First-principles data

Formula  Symmetry  System  Method  Remark  Result
tetragonal ScRuZn5  No. 123  -1.2% equibiaxial strain in (001)  r2SCAN+D3(BJ)-ATM  -  density of states within about 0.2 eV of the Fermi level 0.549 states/eV per atom; energy relative to the unstrained cell 1.426 meV/atom; mean in-plane stress, positive in tension -0.978 GPa
monoclinic Ta2Ru  No. 12  +2.4% [100] uniaxial strain  PBEsol  -  density of states within about 0.2 eV of the Fermi level 0.685 states/eV per atom; energy relative to the unstrained cell 5.148 meV/atom; uniaxial stress, positive in tension 4.262 GPa
tetragonal Mg4ScSe5  No. 139  -  BLYP  -  density of states within about 0.2 eV of the Fermi level 0.261 states/eV per atom
monoclinic Co2NiCu  No. 11  -  HSE06  doubtful: the run may have ended in a false, metastable or unconverged electronic or spin state  density of states within about 0.2 eV of the Fermi level 0.335 states/eV per atom; spin polarisation near the Fermi level -42.36 %; largest spin moment on one atom 2.195 μB
rhombohedral GeSi8C  No. 160  -  MS2  -  density of states within about 0.2 eV of the Fermi level 0.027 states/eV per atom
tetragonal Ta2Cd  No. 139  -  HSE06  -  density of states within about 0.2 eV of the Fermi level 0.776 states/eV per atom; mean Fermi velocity 4.300 10⁵ m/s; elastic constant C11 171.9 GPa; elastic constant C12 196.0 GPa; elastic constant C13 105.7 GPa; elastic constant C33 186.8 GPa
tetragonal ordered CdS0.5Te0.5  No. 123  -  r2SCAN  -  density of states within about 0.2 eV of the Fermi level 0.159 states/eV per atom; mean Fermi velocity 4.787 10⁵ m/s
orthorhombic PtAu2Cu4  No. 65  -  PBEsol  -  density of states within about 0.2 eV of the Fermi level 0.332 states/eV per atom
tetragonal TaW7  No. 123  -1% equibiaxial strain in (100)  PBEsol  -  density of states within about 0.2 eV of the Fermi level 0.354 states/eV per atom; energy relative to the unstrained cell 5.792 meV/atom; mean in-plane stress, positive in tension -5.876 GPa
tetragonal Fe6InGe  No. 123  [110]–[001] shear strain: +3%  r2SCAN  -  density of states within about 0.2 eV of the Fermi level 0.430 states/eV per atom; spin polarisation near the Fermi level 1.24 %; largest spin moment on one atom 2.641 μB
RbAuF4  P4/mmm  -  r2SCAN+rVV10  -  density of states within about 0.2 eV of the Fermi level 0.155 states/eV per atom
monoclinic Fe5CoNi  No. 8  -4.5% equibiaxial strain in (100)  PBEsol  -  density of states within about 0.2 eV of the Fermi level 1.041 states/eV per atom; spin polarisation near the Fermi level -40.41 %; largest spin moment on one atom 2.524 μB; energy relative to the unstrained cell 42.43 meV/atom; mean in-plane stress, positive in tension -11.48 GPa
Co5Al4Si  P4/mmm  -  r2SCAN  -  density of states within about 0.2 eV of the Fermi level 0.318 states/eV per atom; largest spin moment on one atom 0.708 μB
trigonal InBN2  No. 164  -  LDA  -  density of states within about 0.2 eV of the Fermi level 0.261 states/eV per atom
Sr2VGeO6  Fm-3m  +0.75% shear strain between [001] and [110]  PBEsol  -  density of states within about 0.2 eV of the Fermi level 0.426 states/eV per atom; spin polarisation near the Fermi level 100 %; largest spin moment on one atom 0.967 μB; energy relative to the unstrained cell 0.245 meV/atom; shear stress 0.948 GPa
tetragonal NiAu3In  No. 107  at 20 GPa  LAK  -  density of states within about 0.2 eV of the Fermi level 0.409 states/eV per atom
orthorhombic YPtAlGe  No. 63  constrained to the LaPtAlGe lattice  r2SCAN  -  density of states within about 0.2 eV of the Fermi level 0.566 states/eV per atom
SnGe3Pb6  I-4m2  +3% biaxial strain in the (001) plane, other dimensions held  r2SCAN  -  density of states within about 0.2 eV of the Fermi level 0.233 states/eV per atom; energy relative to the unstrained cell 14.35 meV/atom; mean in-plane stress, positive in tension 2.132 GPa
orthorhombic Zr2CoNi3Ge3  No. 38  -  OFR2  -  density of states within about 0.2 eV of the Fermi level 0.661 states/eV per atom
WTi2Mo2C5  R3m  -1.2% biaxial strain in the (0001) plane  PBEsol  -  density of states within about 0.2 eV of the Fermi level 0.450 states/eV per atom; energy relative to the unstrained cell 5.226 meV/atom; mean in-plane stress, positive in tension -6.918 GPa
RhPdNi2Si2  P4mm  -  r2SCAN  -  density of states within about 0.2 eV of the Fermi level 0.325 states/eV per atom
tetragonal Ni4BPb  No. 123  -  LDA  -  density of states within about 0.2 eV of the Fermi level 0.605 states/eV per atom
hexagonal Sc6RuTe2  No. 189  -2.25% [1-100] uniaxial strain, lateral dimensions fixed  r2SCAN  doubtful: the cells may differ in a second way, such as a distortion that only some of them made, so their differences needn't come from the stated change  density of states within about 0.2 eV of the Fermi level 0.901 states/eV per atom
rhombohedral Ca4CdSn2  No. 166  -  r2SCAN  -  density of states within about 0.2 eV of the Fermi level 0.162 states/eV per atom